Simulation summary

| Crystal | Symmetry | System | Method | True tensile stress (at 14.1% tensile strain) [GPa] | True tensile stress (at 14.4% tensile strain) [GPa] | True tensile stress (at 15% tensile strain) [GPa] |
|---|---|---|---|---|---|---|
| Ru | P63/mmc, no. 194 | ordered alloy with W on 1 of 16 Ru sites, charge-neutral Ru15W cell with P-6m2 symmetry, under [0001] uniaxial tensile stress, remaining stresses zero | r2SCAN meta-GGA | 42.0 | 41.7 | 41.0 |